Calculated properties

According to DFT-HSE06, SrZrSi2O7 [P21/c] has a computed least direct gap of 6.74 eV and a computed band gap with spin-orbit coupling of 6.73 eV.
At the DFT-r2SCAN level, the (11-20) surface of Ag6CdF12 [R-3] shows a surface energy of 0.32 J/m².
At the r²SCAN+rVV10 level, the bismuth indium telluride BiInTe2 [R-3m, #166] shows a volume of 32.8 Å³ per atom.
At the DFT-r2SCAN level, the (111) surface of Li4Ca3Si2N6 [C2/m] shows a surface energy of 1.16 J/m².
According to DFT-r2SCAN, a (10-12) slab of hafnium manganese germanide Hf2Mn3Ge [P63/mmc, #194] has a work function of 3.48 eV.
According to DFT-r2SCAN, a (010) slab of zirconium molybdenum oxide ZrMoO5 [C2/c, #15] has a surface energy of 0.53 J/m².
According to DFT-r2SCAN, the yttrium titanium tungsten oxide Y2TiWO8 [C2, #5] has a bulk modulus of 155 GPa.
According to DFT-r2SCAN, the strontium magnesium tungsten oxide Sr2MgWO6 [Fm-3m, #225] has a computed least direct gap of 3.39 eV. When Sr2MgWO6 (I4/m) is measured, the optical gap is 3.6 eV (onset of absorption, approximate).
At the r²SCAN+rVV10 level, the (010) surface of BeAlSiO4(OH) [P21/c] shows an ionization energy of 7.33 eV.
At the r²SCAN+rVV10 level, a (20-1) slab of tantalum niobium telluride Ta2NbTe6 [C2/m, #12] shows a work function of 4.99 eV.
According to DFT-r2SCAN, AuBe5-type Cu5Zr has a shear modulus of 66 GPa and a Young's modulus of 173 GPa.
According to DFT-r2SCAN, the calcium scandium arsenide CaScAs [I4/mmm, #139] has a density of 3.71 g/cm³, an energy above competing phases of 14 meV/atom and a states at Fermi level of 0.47 per eV per atom.
At the r²SCAN+rVV10 level, the magnesium zinc telluride MgZnTe2 [Pmn21, #31] shows a magnetic moment of 0.00 μB per atom.
According to DFT-HSE06, LaYO4 [Cm, #8] has a volume of 14.1 Å³ per atom.
At the PBEsol+DMFT at 600 K with a fixed double counting, paramagnetic level, MnCo3Ga4 [I4/mmm] (double counting: fixed, bands: pbesol, kelvin: 600) shows a paramagnet's gap by DMFT of 0.0 eV, a mass enhancement by DMFT of 2.22, an electronic heat capacity coefficient γ by DMFT, per formula unit of 44.2 mJ/(mol K²), a paramagnet's largest lasting local moment along one axis by DMFT of 1.49 μB and a largest instantaneous local moment along one axis by DMFT of 2.39 μB.
At the G0W0 from r²SCAN level, the thallium sulfide Tl2S3 [Cc, #9] shows a least direct gap by G0W0 from r2SCAN of 1.99 eV and an excess of the least direct gap over the band gap by G0W0 from r2SCAN of 0.00 eV.